Computed values

formula & case & theory & remark & adsorption energy, negative when adsorption is favourable [eV] & adsorption energy with respect to 1/2 I2(g) [eV] \\
\hline
atomic I adsorbed on α-cristobalite SiO2(101) with 4.9 single silanols per nm² & surface coverage 0.61 /nm² & RPBE-D3//r2SCAN+rVV10 & the same calculation in r2SCAN+rVV10 missed its lab check & -0.29 & 0.70 \\